Simulation summary

AuOCl (No. 148), P_O, 1 in 12 / HSE06 hybrid DFT / cell length a 13.86 angstrom / unit-cell parameter c 6.542 angstrom / average nearest-neighbor distance at the 3-coordinate dopant site 2.252 angstrom / change in average atomic volume 3.740 %
post-perovskite MgGeO3 (No. 63), Fe_Ge, 8.33% Fe / DFT (PBEsol) / cell length a 2.820 angstrom / cell parameter along the b axis 9.346 angstrom / unit-cell parameter c 6.938 angstrom / average nearest-neighbor distance at the 6-coordinate dopant site 1.889 angstrom / change in average atomic volume -0.380 %
GaAl5 (P-3m1) / r2SCAN meta-GGA / cell length a 2.844 angstrom / unit-cell parameter c 13.75 angstrom
SiO2 (No. 1) / r2SCAN meta-GGA / cell length a 4.918 angstrom / cell parameter along the b axis 7.086 angstrom / unit-cell parameter c 7.095 angstrom / density ρ 1.949 g/cc / average nearest-neighbor distance 1.613 angstrom / mean interatomic distance between silicon and its 4 nearest neighbouring atoms 1.618 angstrom; vs expt.: density = 2.281 g/cm³ (α-tridymite, triclinic (pseudo-orthorhombic))
BaGa4O7 (No. 31), Pb_Ga (site 2 of 2), 1 in 16 / r2SCAN meta-GGA / cell length a 13.36 angstrom / cell parameter along the b axis 5.218 angstrom / unit-cell parameter c 5.017 angstrom / average nearest-neighbor distance at the 4-coordinate dopant site 2.208 angstrom / change in average atomic volume 2.166 %
Heusler FeCo2Ge (Fm-3m), Cr substituting for Fe, 1 in 8 / r2SCAN meta-GGA / cell length a 5.700 angstrom / average nearest-neighbor distance at the 8-coordinate dopant site 2.512 angstrom / change in average atomic volume -0.211 %
MgTiGa2 (No. 123), Al_Mg, 1 in 8 / r2SCAN meta-GGA / cell length a 4.062 angstrom / unit-cell parameter c 3.893 angstrom / average nearest-neighbor distance at the 12-coordinate dopant site 2.806 angstrom / change in average atomic volume -0.734 %
MgMnIn4S8 (R3m) / r2SCAN meta-GGA (remark: not the ground state) / cell length a 7.652 angstrom / unit-cell parameter c 18.53 angstrom